DFT results

## (110)-oriented NiF<sub>2</sub> surface, reaction Ni* + 2 F* + Ga(NMe2)3(g) → Ni vacancy + NiF(NMe2)(g) + GaF(NMe2)2(g) at a top Ni atom (originally bonded to 5 F), 1.20 nm² cell
rev-vdW-DF2//r2SCAN+rVV10 results
remark: r2SCAN+rVV10 missed its lab check on which materials etch
energy change of the overall reaction per etched atom: 3.37 eV

## F-covered monoclinic ZrO<sub>2</sub>(-111), 18.0 F atoms/nm², reaction Zr* + 4 F* + 2 CH3OH(g) → Zr vacancy + ZrF2(OCH3)2(g) + 2 HF(g) at a top Zr atom (originally bonded to 6 F; already out on the surface, 6.4 Å from its lattice site), in a rebuilt form of the surface, 1.33 nm² cell
ωB97M-V//r2SCAN+rVV10 results
remark: r2SCAN+rVV10 missed its lab check on which materials etch; the surface has many rebuilt forms, and lower ones may exist; the surface is metastable, as it has a lower form
energy change of the overall reaction per etched atom: 3.32 eV

## fluorinated α-Al2O3(0001), with 10.2 F per nm², reaction Al* + 3 F* + CH4(g) → Al vacancy + AlF2(CH3)(g) + HF(g) at a top Al atom (originally bonded to 3 F and 3 O), in a rebuilt form of the surface, 1.37 nm² cell
ωB97M-V//r2SCAN+rVV10 results
remark: r2SCAN+rVV10 missed its lab check on which materials etch; the surface has many rebuilt forms, and lower ones may exist
energy change of the overall reaction per etched atom: 6.35 eV

## (110)-oriented CuCl surface, reaction Cu* + Cl* + H(Me2amd)(g) → Cu vacancy + Cu(Me2amd)(g) + HCl(g) (Me2amd = N,N'-dimethylacetamidinate) at a top Cu atom (originally bonded to 3 Cl), 1.60 nm² cell
rev-vdW-DF2//r2SCAN+rVV10 results
remark: r2SCAN+rVV10 missed its lab check on which materials etch; the whole slab distorted, so it may not be the real surface
energy change of the overall reaction per etched atom: 3.44 eV

## α-AlF3(01-12) at its sixfold site, reaction Al* + 3 F* + 2 iPrOH(g) → Al vacancy + AlF(OiPr)2(g) + 2 HF(g) at a top Al atom (originally bonded to 6 F), 1.92 nm² cell
RPBE//r2SCAN+rVV10 results
remark: r2SCAN+rVV10 missed its lab check on which materials etch
energy change of the overall reaction per etched atom: 4.45 eV

## SrF2(111), reaction Sr* + 2 F* + 2 HCOOH(g) → Sr vacancy + Sr(HCOO)2(g) + 2 HF(g) at a top Sr atom (originally bonded to 7 F), 1.29 nm² cell
RPBE//r2SCAN+rVV10 results
remark: r2SCAN+rVV10 missed its lab check on which materials etch
energy change of the overall reaction per etched atom: 4.53 eV

## crystalline ZnF<sub>2</sub> (P42/mnm), etch reaction ZnF2(s) + 2 CF3COOH(g) → Zn(CF3COO)2(g) + 2 HF(g)
rev-vdW-DF2//r2SCAN+rVV10 results
remark: only r2SCAN+rVV10 has a lab check's verdict
energy change of the overall reaction per etched atom: 1.86 eV

## bulk HfF4 (C2/c), etch reaction HfF4(s) + Hdmae(g) → HfF3(dmae)(g) + HF(g) (dmae = 2-dimethylaminoethoxide)
rev-vdW-DF2//r2SCAN+rVV10 results
remark: only r2SCAN+rVV10 has a lab check's verdict
energy change of the overall reaction per etched atom: 1.73 eV

## β-ZrF<sub>4</sub>(100) with one added ZrF<sub>4</sub> unit, reaction Zr* + 4 F* + H2(g) → ZrHF3(g) + HF(g) at the added Zr atom (originally bonded to 6 F), 1.54 nm² cell
r2SCAN+rVV10 results
remark: this method missed its lab check on which materials etch
energy change of the overall reaction per etched atom: 4.29 eV

## crystalline Ga<sub>2</sub>O<sub>3</sub> (C2/m), etch reaction 1/2 Ga2O3(s) + 3 HCl(g) + 2 NMe3(g) → GaCl3(NMe3)2(g) + 1.5 H2O(g)
rev-vdW-DF2//r2SCAN+rVV10 results
remark: only r2SCAN+rVV10 has a lab check's verdict
energy change of the overall reaction per etched atom: -2.36 eV

## FeCl2(10-14), reaction Fe* + 2 Cl* + 2 CH4(g) → Fe vacancy + Fe(CH3)2(g) + 2 HCl(g) at a top Fe atom (originally bonded to 5 Cl), 1.50 nm² cell
rev-vdW-DF2//r2SCAN+rVV10 results
remark: r2SCAN+rVV10 missed its lab check on which materials etch; includes a rearrangement of the surface; its electronic state is in doubt; the vacancy's form may be peculiar to r2SCAN+rVV10
energy change of the overall reaction per etched atom: 5.59 eV

## HfF<sub>4</sub>(100) with a single HfF<sub>4</sub> unit added, reaction Hf* + 4 F* + 2 Ga(NMe2)3(g) → HfF2(NMe2)2(g) + 2 GaF(NMe2)2(g) at the added Hf atom (originally bonded to 6 F), 1.52 nm² cell
ωB97M-V//r2SCAN+rVV10 results
remark: r2SCAN+rVV10 missed its lab check on which materials etch
energy change of the overall reaction per etched atom: 3.02 eV

## bulk SnF4 (I4/mmm), etch reaction SnF4(s) + Hdmae(g) → SnF3(dmae)(g) + HF(g) (dmae = 2-dimethylaminoethoxide)
HSE06-D3(BJ)//r2SCAN+rVV10 results
remark: only r2SCAN+rVV10 has a lab check's verdict
energy change of the overall reaction per etched atom: 0.95 eV

## CrF3(01-12) at its fivefold site, reaction Cr* + 3 F* + 2 Al(CH3)3(g) → Cr vacancy + CrF(CH3)2(g) + 2 AlF(CH3)2(g) at a top Cr atom (originally bonded to 5 F), 1.27 nm² cell
HSE06-D3(BJ)//r2SCAN+rVV10 results
remark: r2SCAN+rVV10 missed its lab check on which materials etch; includes a rearrangement of the surface
energy change of the overall reaction per etched atom: 4.81 eV

## GaF<sub>3</sub>(01-12) with a single GaF<sub>3</sub> unit added, reaction Ga* + 3 F* + 2 C2H6(g) → GaF(C2H5)2(g) + 2 HF(g) at the added Ga atom (originally bonded to 6 F), 2.01 nm² cell
RPBE//r2SCAN+rVV10 results
remark: r2SCAN+rVV10 missed its lab check on which materials etch
energy change of the overall reaction per etched atom: 2.64 eV

## five-coordinate site of ScF<sub>3</sub>(100), reaction Sc* + 3 F* + 2 PEt3(g) → Sc vacancy + ScF3(PEt3)2(g) at a top Sc atom (originally bonded to 5 F), 1.62 nm² cell
r2SCAN+rVV10 results
remark: not checked against measurements; includes a rearrangement of the surface; the vacancy's form may be peculiar to r2SCAN+rVV10
energy change of the overall reaction per etched atom: 3.01 eV

## chlorinated monoclinic HfO2(-111), with 9.2 Cl per nm², reaction Hf* + 4 Cl* + 4 CF3COOH(g) → Hf vacancy + Hf(CF3COO)4(g) + 4 HCl(g) at a top Hf atom (originally bonded to 4 O and 3 Cl), 1.31 nm² cell
r2SCAN+rVV10 results
remark: this method missed its lab check on which materials etch; includes the strain of a crowded layer; may include a rearrangement of the surface
energy change of the overall reaction per etched atom: 1.37 eV

## bulk BaF2 (Fm-3m), etch reaction BaF2(s) + HCOOH(g) → BaF(HCOO)(g) + HF(g)
r2SCAN+rVV10 results
energy change of the overall reaction per etched atom: 3.78 eV

## Rh(111) with a single adatom, reaction Rh* + 3 Hacac(g) → Rh(acac)3(g) + 1.5 H2(g) at the added Rh atom (originally bonded to 3 Rh), 1.55 nm² cell
RPBE//r2SCAN+rVV10 results
remark: not checked against measurements; its electronic state is in doubt; r2SCAN+rVV10's magnetism here may be an artefact
energy change of the overall reaction per etched atom: 0.01 eV

## amorphous HfOF<sub>2</sub>, reaction Hf* + 4 F* + 3 Hacac(g) → Hf vacancy + HfF(acac)3(g) + 3 HF(g) at a top Hf atom (originally bonded to 6 F), 1.39 nm² cell
HSE06-D3(BJ)//r2SCAN+rVV10 results
remark: r2SCAN+rVV10 missed its lab check on which materials etch; one site of one small amorphous model
energy change of the overall reaction per etched atom: 2.30 eV

## NiCl<sub>2</sub>(10-14) with a single NiCl<sub>2</sub> unit added, reaction Ni* + 2 Cl* + H2(g) → NiHCl(g) + HCl(g) at the added Ni atom (originally bonded to 4 Cl), 1.44 nm² cell
rev-vdW-DF2//r2SCAN+rVV10 results
remark: r2SCAN+rVV10 missed its lab check on which materials etch
energy change of the overall reaction per etched atom: 2.67 eV

## crystalline LaCl<sub>3</sub> (P63/m), etch reaction LaCl3(s) + H(Me2amd)(g) → LaCl2(Me2amd)(g) + HCl(g) (Me2amd = N,N'-dimethylacetamidinate)
r2SCAN+rVV10 results
energy change of the overall reaction per etched atom: 3.66 eV

## crystalline Cu<sub>2</sub>O (Pn-3m), etch reaction 1/2 Cu2O(s) + HCl(g) + 2 NH3(g) → CuCl(NH3)2(g) + 0.5 H2O(g)
RPBE//r2SCAN+rVV10 results
remark: only r2SCAN+rVV10 has a lab check's verdict
energy change of the overall reaction per etched atom: -0.69 eV